Calculated properties

Ge₂Si in No. 119, Sn atom occupying a Ge lattice site (next to 4 Ge), 1 in 20 by mBJ -> calculated largest energy gap near the Fermi level 1.079 eV, calculated ε(lowest unoccupied) − ε(highest occupied) 1.079 eV
BaPbTi₂O₆ in No. 25 by PBEsol -> calculated largest energy gap near the Fermi level 1.989 eV, calculated ε(lowest unoccupied) − ε(highest occupied) 1.989 eV
YSc2In2N5 in Imm2 by HSE06 -> calculated largest energy gap near the Fermi level 2.039 eV, calculated ε(lowest unoccupied) − ε(highest occupied) 2.039 eV
Ga₂Al₃P₄As in No. 8 by vdW-DF-C09 -> calculated largest energy gap near the Fermi level 1.144 eV, calculated ε(lowest unoccupied) − ε(highest occupied) 1.144 eV
C (carbon) in No. 227, substitutional Si dopant, 1 in 54 by HSE06@PBE -> calculated largest energy gap near the Fermi level 4.925 eV, calculated ε(lowest unoccupied) − ε(highest occupied) 4.925 eV; vs observed: C (diamond, Fd-3m): band gap = 5.47 eV (undoped)
Ca2Ti2MnO8 in C2/m, neutral F interstitial, 26-atom cell by PBE -> calculated largest energy gap near the Fermi level 1.566 eV, calculated ε(lowest unoccupied) − ε(highest occupied) 0.000 eV
wurtzite zinc oxide in No. 186, Ga atom occupying a Zn lattice site, 12.5% Ga by PBE -> calculated largest energy gap near the Fermi level 0.507 eV, calculated ε(lowest unoccupied) − ε(highest occupied) 0.000 eV; vs observed: undoped ZnO (P63mc): band gap = 3.44 eV
Zn2SSe in P-4m2, Sb substituting for Se, under +3% of biaxial strain in the (001) plane, 1 in 8 by PBEsol -> calculated largest energy gap near the Fermi level 0.861 eV, calculated ε(lowest unoccupied) − ε(highest occupied) 0.000 eV
Zn₅Se₂Te₃ in No. 22 by PBE -> calculated largest energy gap near the Fermi level 0.887 eV, calculated ε(lowest unoccupied) − ε(highest occupied) 0.887 eV
LiScS₂ in No. 166 by r2SCAN -> calculated largest energy gap near the Fermi level 1.873 eV, calculated ε(lowest unoccupied) − ε(highest occupied) 1.873 eV
B₃P₂N in No. 36 by HSE06@PBE -> calculated largest energy gap near the Fermi level 2.556 eV, calculated ε(lowest unoccupied) − ε(highest occupied) 2.556 eV
Cu4InGa3O8 in P2/m, Al substituting for Ga (site 1 of 3), 1 in 6 by HSE03 -> calculated largest energy gap near the Fermi level 2.004 eV, calculated ε(lowest unoccupied) − ε(highest occupied) 2.004 eV